DFT results

According to harmonic transition-state theory on r²SCAN+rVV10//rev-vdW-DF2, the reaction Al(acac)* → Al* + acac* on Mo(111) (acac: acetylacetonate) (remark: the same calculation in rev-vdW-DF2 missed its lab check on barriers; DFT didn't follow the whole path) has a log10 of the forward rate constant in s⁻¹ (200 °C) of 3.2, a log10 of the forward rate constant in s⁻¹ (300 °C) of 5.0, a log10 of the forward rate constant in s⁻¹ (400 °C) of 6.2 and a log10 of the backward rate constant in s⁻¹ (300 °C, per site at unit coverages) of 3.1.
At the harmonic transition-state theory on RPBE//rev-vdW-DF2 level, the reaction Ru(EtCp)2* → Ru(cyclo[C(CHCH3)CHCHCHCH])(EtCp)* + H* on Ru(0001) precovered with 10.1 H per nm² (in-plane cell area 1.59 nm²) (remark: the search may have missed a lower arrangement of the layer; may be too fast, as any rise to the separated fragments isn't counted; the reactant is unbound in this method, so this means little) shows a log10 of the forward rate constant in s⁻¹ (200 °C) of 5.4, a log10 of the forward rate constant in s⁻¹ (300 °C) of 6.8 and a log10 of the forward rate constant in s⁻¹ (400 °C) of 7.7.
At the harmonic transition-state theory on RPBE//rev-vdW-DF2 level, the reaction SiHF2* → SiHF* + F* on Si/Ti-terminated C54-TiSi2(131) (axes a < b < c) shows a log10 of the forward rate constant in s⁻¹ (200 °C) of 11.5, a log10 of the forward rate constant in s⁻¹ (300 °C) of 11.8, a log10 of the forward rate constant in s⁻¹ (400 °C) of 11.9 and a log10 of the backward rate constant in s⁻¹ (300 °C, per site at unit coverages) of 7.1.
According to harmonic transition-state theory on RPBE//rev-vdW-DF2, the reaction CHC* → C2* + H* on Al-terminated γ-TiAl(110) has a log10 of the forward rate constant in s⁻¹ (200 °C) of -0.1, a log10 of the forward rate constant in s⁻¹ (300 °C) of 2.3, a log10 of the forward rate constant in s⁻¹ (400 °C) of 3.9 and a log10 of the backward rate constant in s⁻¹ (300 °C, per site at unit coverages) of 4.3.
At the harmonic transition-state theory on optB88-vdW//rev-vdW-DF2 level, the surface reaction CH3CCH_ads → CH3CC_ads + H_ads on RhAl(110), Al/Rh termination (remark: the same calculation in rev-vdW-DF2 missed its lab check on barriers) shows a log10 of the forward rate constant in s⁻¹ (200 °C) of 0.5, a log10 of the forward rate constant in s⁻¹ (300 °C) of 3.0, a log10 of the forward rate constant in s⁻¹ (400 °C) of 4.7, a log10 of the backward rate constant in s⁻¹ (300 °C, per site at unit coverages) of 5.5 and a log10 of the reaction probability per collision from the gas (300 °C) of 0.0.
According to harmonic transition-state theory on optB88-vdW//rev-vdW-DF2, the elementary step AlH(CH3)2Cl* + * → AlH(CH3)Cl* + CH3* on Al-terminated RuAl(100) (remark: the same calculation in rev-vdW-DF2 missed its lab check on barriers; a lower path, on which other bonds change too, may exist) has a log10 of the forward rate constant in s⁻¹ (200 °C) of 0.8, a log10 of the forward rate constant in s⁻¹ (300 °C) of 3.2, a log10 of the forward rate constant in s⁻¹ (400 °C) of 4.8 and a log10 of the backward rate constant in s⁻¹ (300 °C, per site at unit coverages) of 1.2.
According to harmonic transition-state theory on optB88-vdW//rev-vdW-DF2, the splitting of surface-bound MoO(NH)(OH) into surface-bound Mo(NH)(OH) and one oxygen adatom on the (001) face of beta-Mo2N terminated by molybdenum and nitrogen (remark: the same calculation in rev-vdW-DF2 missed its lab check on barriers) has a log10 of the forward rate constant in s⁻¹ (200 °C) of 3.8, a log10 of the forward rate constant in s⁻¹ (300 °C) of 5.4, a log10 of the forward rate constant in s⁻¹ (400 °C) of 6.5 and a log10 of the backward rate constant in s⁻¹ (300 °C, per site at unit coverages) of 7.0.
According to harmonic transition-state theory on rev-vdW-DF2, cleavage of hydrogen from surface-bound CH2C(CH)CH2, with CH2C(C)CH2 and H both staying adsorbed, on tetragonal MoSi2(112) terminated by silicon (remark: this method missed its lab check on barriers) has a log10 of the forward rate constant in s⁻¹ (200 °C) of 1.9, a log10 of the forward rate constant in s⁻¹ (300 °C) of 4.0, a log10 of the forward rate constant in s⁻¹ (400 °C) of 5.5 and a log10 of the backward rate constant in s⁻¹ (300 °C, per site at unit coverages) of 1.9.
At the harmonic transition-state theory on RPBE//rev-vdW-DF2 level, the reaction Zr(CH3NCH2)(N(CH3)2)* → Zr(N(CH3)2)* + CH3NCH2* on Si-terminated ZrSi2(021) (axes c < a < b) (remark: the saddle has no imaginary mode on a rigid slab) shows a log10 of the forward rate constant in s⁻¹ (200 °C) of 2.3, a log10 of the forward rate constant in s⁻¹ (300 °C) of 4.2, a log10 of the forward rate constant in s⁻¹ (400 °C) of 5.5 and a log10 of the backward rate constant in s⁻¹ (300 °C, per site at unit coverages) of 3.7.
According to harmonic transition-state theory on RPBE//rev-vdW-DF2, the surface reaction Zn(C2H5)2_ads → Zn(C2H5)_ads + C2H5_ads on Ir(111) with a Zn precoverage of 15.5 × 10¹⁴ atoms/cm² (in-plane cell area 1.03 nm²) (remark: may be too fast, as any rise to the separated fragments isn't counted; the reactant is unbound in this method, so this means little) has a log10 of the forward rate constant in s⁻¹ (200 °C) of 8.4, a log10 of the forward rate constant in s⁻¹ (300 °C) of 9.0 and a log10 of the forward rate constant in s⁻¹ (400 °C) of 9.5.
At the harmonic transition-state theory on optB88-vdW//rev-vdW-DF2 level, scission of surface-bound O2 to 2 surface-bound O atoms on the Co/Si termination of CoSi(100) (remark: the same calculation in rev-vdW-DF2 missed its lab check on barriers; it probably has a faster way to split) shows a log10 of the forward rate constant in s⁻¹ (200 °C) of 12.4, a log10 of the forward rate constant in s⁻¹ (300 °C) of 12.5, a log10 of the forward rate constant in s⁻¹ (400 °C) of 12.6, a log10 of the backward rate constant in s⁻¹ (300 °C, per site at unit coverages) of -17.8 and a log10 of the reaction probability per collision from the gas (300 °C) of 0.0.
At the harmonic transition-state theory on optB88-vdW//rev-vdW-DF2 level, the step in which adsorbed CCHCHCHO and adsorbed O react to give adsorbed CCHCHCO and adsorbed OH on W(110) (remark: the same calculation in rev-vdW-DF2 missed its lab check on barriers) shows a log10 of the forward rate constant in s⁻¹ (200 °C, per site at unit coverages) of -3.7, a log10 of the forward rate constant in s⁻¹ (300 °C, per site at unit coverages) of -0.8, a log10 of the forward rate constant in s⁻¹ (400 °C, per site at unit coverages) of 1.3 and a log10 of the backward rate constant in s⁻¹ (300 °C, per site at unit coverages) of 5.0.
According to harmonic transition-state theory on RPBE//rev-vdW-DF2, SiF3(a) → SiF2(a) + F(a) on the Rh(111) facet has a log10 of the forward rate constant in s⁻¹ (200 °C) of -2.9, a log10 of the forward rate constant in s⁻¹ (300 °C) of -0.1, a log10 of the forward rate constant in s⁻¹ (400 °C) of 1.8 and a log10 of the backward rate constant in s⁻¹ (300 °C, per site at unit coverages) of 9.8.
According to harmonic transition-state theory on optB88-vdW//rev-vdW-DF2, the formation of cyclo[CCHCHCHCHCH]* and H* from C6H6* on the (0001) surface of Co (remark: the same calculation in rev-vdW-DF2 missed its lab check on barriers) has a log10 of the forward rate constant in s⁻¹ (200 °C) of 3.2, a log10 of the forward rate constant in s⁻¹ (300 °C) of 4.9, a log10 of the forward rate constant in s⁻¹ (400 °C) of 6.2, a log10 of the backward rate constant in s⁻¹ (300 °C, per site at unit coverages) of 9.6 and a log10 of the reaction probability per collision from the gas (300 °C) of 0.0.
At the harmonic transition-state theory on r²SCAN+rVV10//rev-vdW-DF2 level, the elementary step CH3N(CH3)CH2CHN(CH3)CH3* → CH3N(CH3)CHCHN(CH3)CH3* + H* on the Ni-terminated (100) surface of δ-Ni2Si (axes b < a < c) (remark: the same calculation in rev-vdW-DF2 missed its lab check on barriers) shows a log10 of the forward rate constant in s⁻¹ (200 °C) of 4.6, a log10 of the forward rate constant in s⁻¹ (300 °C) of 6.2, a log10 of the forward rate constant in s⁻¹ (400 °C) of 7.4 and a log10 of the backward rate constant in s⁻¹ (300 °C, per site at unit coverages) of 6.2.
According to harmonic transition-state theory on r²SCAN+rVV10//rev-vdW-DF2, scission of SiCl4* into SiCl3* and Cl* on the (011) face of IrSi terminated by Si (axes b < a < c) (remark: the same calculation in rev-vdW-DF2 missed its lab check on barriers) has a log10 of the forward rate constant in s⁻¹ (200 °C) of 3.9, a log10 of the forward rate constant in s⁻¹ (300 °C) of 5.4, a log10 of the forward rate constant in s⁻¹ (400 °C) of 6.5, a log10 of the backward rate constant in s⁻¹ (300 °C, per site at unit coverages) of -11.1 and a log10 of the reaction probability per collision from the gas (300 °C) of -6.1.
At the harmonic transition-state theory on r²SCAN+rVV10//rev-vdW-DF2 level, the reaction CHC(C)C* → CCC* + CH* on Ni(111) (remark: the same calculation in rev-vdW-DF2 missed its lab check on barriers) shows a log10 of the forward rate constant in s⁻¹ (200 °C) of 10.0, a log10 of the forward rate constant in s⁻¹ (300 °C) of 10.6, a log10 of the forward rate constant in s⁻¹ (400 °C) of 11.1 and a log10 of the backward rate constant in s⁻¹ (300 °C, per site at unit coverages) of 5.1.
At the harmonic transition-state theory on rev-vdW-DF2 level, the reaction AlH2Br* → AlHBr* + H* on Al/Sc-terminated Al3Sc(111) (remark: this method missed its lab check on barriers) shows a log10 of the forward rate constant in s⁻¹ (200 °C) of 13.0, a log10 of the forward rate constant in s⁻¹ (300 °C) of 13.1, a log10 of the forward rate constant in s⁻¹ (400 °C) of 13.1, a log10 of the backward rate constant in s⁻¹ (300 °C, per site at unit coverages) of 9.1 and a log10 of the reaction probability per collision from the gas (300 °C) of 0.0.